Calculations on monoclinic Cu$_{2}$GeS$_{3}$ (copper germanium sulfide) [Cm, #8] (Cm configuration) with PET-MAD-S 1.6 (machine-learned potential) yield a v$_{t}$ (polycrystal) of 2.365 km s⁻¹ and a Debye temperature derived from elastic moduli of 299.2 K. Experimentally, Cu2GeS3 (Cc) has a Debye temperature of 254 K (300 K). Calculations on MgHg2ZnSe4 [Ama2] with MACE-MPA-0 (machine-learned potential) yield a v$_{t}$ (polycrystal) of 1.618 km s⁻¹ and a Debye temperature derived from elastic moduli of 177.9 K. With GGA-PBEsol, we obtain for FeN [I4/mmm] a v$_{t}$ (polycrystal) of 3.463 km s⁻¹ and a Debye temperature derived from elastic moduli of 577.2 K. With r²SCAN, we obtain for Sr4AsBr5 [C2/m] a v$_{t}$ (polycrystal) of 1.699 km s⁻¹ and a Debye temperature derived from elastic moduli of 169.1 K. With MACE-MPA-0 (machine-learned potential), we obtain for orthorhombic Hf$_{2}$RuPdP$_{2}$ [Ama2, #40] a v$_{t}$ (polycrystal) of 1.641 km s⁻¹ and a Debye temperature derived from elastic moduli of 212.6 K. With GGA-PBEsol, we obtain for monoclinic InAl$_{2}$P$_{2}$Sb [Cm, #8] a v$_{t}$ (polycrystal) of 2.964 km s⁻¹ and a Debye temperature derived from elastic moduli of 338.2 K. Calculations on tetragonal Co$_{2}$Pd$_{2}$Fe [I4mm, #107] with r²SCAN (remark: doubtful: it relaxed to a cell whose proportions differ from the given one's by over 8%) yield a v$_{t}$ (polycrystal) of 2.306 km s⁻¹ and a Debye temperature derived from elastic moduli of 330.2 K. Calculations on triclinic Cd$_{3}$HgSeS$_{3}$ [P1, #1] with Stillinger-Weber (force field) yield a v$_{t}$ (polycrystal) of 2.437 km s⁻¹ and a Debye temperature derived from elastic moduli of 273.6 K. Calculations on hexagonal CaLaGdCu$_{6}$ [P6/mmm, #191] with PET-OMat-S (machine-learned potential) yield a v$_{t}$ (polycrystal) of 1.619 km s⁻¹ and a Debye temperature derived from elastic moduli of 200.8 K. Calculations on orthorhombic In$_{4}$AlAs$_{3}$Sb$_{2}$ [Imm2, #44] with r²SCAN yield a v$_{t}$ (polycrystal) of 2.286 km s⁻¹ and a Debye temperature derived from elastic moduli of 244.4 K. Calculations on Sr2ZrO2Se2 [I4/mmm] with GGA-PBEsol yield a v$_{t}$ (polycrystal) of 3.053 km s⁻¹ and a Debye temperature derived from elastic moduli of 371.0 K. Calculations on triclinic CdGePAs [P1, #1] with PET-OMAD-S (machine-learned potential) yield a v$_{t}$ (polycrystal) of 2.420 km s⁻¹ and a Debye temperature derived from elastic moduli of 281.0 K. With GGA-PBEsol, we obtain for tetragonal Gd$_{3}$TiO [P$\bar{4}$m2, #115] (remark: doubtful) a v$_{t}$ (polycrystal) of 2.265 km s⁻¹ and a Debye temperature derived from elastic moduli of 270.1 K. With GGA-PBEsol, we obtain for orthorhombic CsRbMgH$_{4}$ [Cmcm, #63] a v$_{t}$ (polycrystal) of 2.041 km s⁻¹ and a Debye temperature derived from elastic moduli of 256.5 K. Calculations on orthorhombic Zn$_{2}$Ge$_{2}$PAs$_{3}$ [Amm2, #38] with PET-OMat-S (machine-learned potential) yield a v$_{t}$ (polycrystal) of 2.523 km s⁻¹ and a Debye temperature derived from elastic moduli of 294.4 K. Calculations on Ga2SSe2 [Cc] with GGA-PBEsol yield a v$_{t}$ (polycrystal) of 2.210 km s⁻¹ and a Debye temperature derived from elastic moduli of 253.9 K. Calculations on rhombohedral Nb$_{2}$Mn$_{3}$Mo [R$\bar{3}$m, #166] with GGA-PBEsol yield a v$_{t}$ (polycrystal) of 2.906 km s⁻¹ and a Debye temperature derived from elastic moduli of 404.8 K. With GGA-PBEsol, we obtain for PtNi3Cu2 [P-3m1] a v$_{t}$ (polycrystal) of 2.670 km s⁻¹ and a Debye temperature derived from elastic moduli of 394.3 K. With GGA-PBEsol, we obtain for trigonal Co$_{6}$NiGe$_{4}$ [P3m1, #156] a v$_{t}$ (polycrystal) of 2.745 km s⁻¹ and a Debye temperature derived from elastic moduli of 403.0 K. With PET-OMat-S (machine-learned potential), we obtain for FeCo2Pt5 [Cm] a v$_{t}$ (polycrystal) of 2.312 km s⁻¹ and a Debye temperature derived from elastic moduli of 316.0 K. Calculations on trigonal BaVAsO$_{6}$ [P$\bar{3}$1c, #163] with PET-MAD-S 1.6+D3(BJ) (machine-learned potential) yield a v$_{t}$ (polycrystal) of 3.033 km s⁻¹ and a Debye temperature derived from elastic moduli of 423.7 K. With GGA-PBEsol, we obtain for tetragonal SrMoFeP$_{2}$ [I$\bar{4}$m2, #119] a v$_{t}$ (polycrystal) of 2.531 km s⁻¹ and a Debye temperature derived from elastic moduli of 323.0 K. Calculations on TaCr4Al3 [P4/mmm] with GGA-PBEsol yield a v$_{t}$ (polycrystal) of 3.697 km s⁻¹ and a Debye temperature derived from elastic moduli of 507.9 K. With PET-OMat-S (machine-learned potential), we obtain for orthorhombic SrFeRhAs$_{2}$ [F222, #22] (F222 configuration) a v$_{t}$ (polycrystal) of 2.190 km s⁻¹ and a Debye temperature derived from elastic moduli of 270.9 K. With r²SCAN, we obtain for trigonal MgCu$_{2}$Zn$_{3}$O$_{6}$ [P31m, #157] a v$_{t}$ (polycrystal) of 2.040 km s⁻¹ and a Debye temperature derived from elastic moduli of 304.0 K. With r²SCAN, we obtain for Fe3Pt4Cu [P4/mmm] a v$_{t}$ (polycrystal) of 2.313 km s⁻¹ and a Debye temperature derived from elastic moduli of 322.1 K. With HISS, we obtain for tetragonal Ba$_{5}$Mg [P4/mmm, #123] a v$_{t}$ (polycrystal) of 1.428 km s⁻¹ and a Debye temperature derived from elastic moduli of 120.1 K. With PET-OMat-S+D3(BJ) (machine-learned potential), we obtain for triclinic SbAsTe$_{3}$ [P1, #1] a v$_{t}$ (polycrystal) of 1.465 km s⁻¹ and a Debye temperature derived from elastic moduli of 155.3 K. With r²SCAN, we obtain for orthorhombic CsRb$_{3}$P$_{2}$Br$_{10}$ [Pmm2, #25] a v$_{t}$ (polycrystal) of 1.360 km s⁻¹ and a Debye temperature derived from elastic moduli of 135.3 K. With GGA-PBEsol, we obtain for tetragonal Ni$_{8}$Cd [I4/mmm, #139] a v$_{t}$ (polycrystal) of 2.966 km s⁻¹ and a Debye temperature derived from elastic moduli of 441.0 K. Calculations on orthorhombic LaTlS$_{2}$ [Imma, #74] with MACE-MPA-0 (machine-learned potential) yield a v$_{t}$ (polycrystal) of 1.754 km s⁻¹ and a Debye temperature derived from elastic moduli of 191.8 K. With r²SCAN, we obtain for hexagonal ZrMn$_{6}$GaSn$_{5}$ [P$\bar{6}$m2, #187] (lattice fixed to that of ZrMn$_{6}$GaPb$_{5}$) a v$_{t}$ (polycrystal) of 2.397 km s⁻¹ and a Debye temperature derived from elastic moduli of 287.1 K.